Within WC, a neutral Al monovacancy in Al$_2$LaSi$_2$ (I4/mmm) (simulation box of 45 atoms) is found to have a density of states within about 0.4 eV of the Fermi level of 0.471 states/eV per atom.